Simulation summary

We ran ωB97X-D3(BJ) on gaseous AlH(OMe)2⁺ (doublet, cation of: hydridodimethoxoaluminium) and found that its minimum Hirshfeld spin population on a single methoxide ligand is 0.03 and its max. Hirshfeld spin population of one OCH3 group is 0.95.
We ran ωB97X-D3(BJ) on gaseous Ti(NHMe)(OMe)3⁻ (doublet, anion of: trimethoxo(methylamido)titanium) and found that its minimum Hirshfeld spin population on a single methoxide ligand is 0.01 and its max. Hirshfeld spin population of one OCH3 group is 0.04.
When gaseous SiBr(OMe)3⁺ (doublet, cation of: bromotrimethoxysilane) is calculated with ωB97X-D3(BJ), the minimum Hirshfeld spin population on a single methoxide ligand is 0.00 and the max. Hirshfeld spin population of one OCH3 group is 0.43.
We ran ωB97X-D3(BJ) on gaseous Hf(NHMe)(OMe)3⁻ (doublet, anion of: trimethoxo(methylamido)hafnium) (remark: the ion is at best metastable) and found that its minimum Hirshfeld spin population on a single methoxide ligand is 0.03 and its max. Hirshfeld spin population of one OCH3 group is 0.11.
When gaseous WO(OMe)2⁻ (doublet, anion of: dimethoxooxotungsten) is calculated with ωB97X-D3(BJ), the minimum Hirshfeld spin population on a single methoxide ligand is 0.06 and the max. Hirshfeld spin population of one OCH3 group is 0.07.
We ran ωB97X-D3(BJ) on gaseous Ti(NCO)(OMe)3⁻ (doublet, anion of: (isocyanato)trimethoxotitanium) and found that its minimum Hirshfeld spin population on a single methoxide ligand is 0.01 and its max. Hirshfeld spin population of one OCH3 group is 0.04.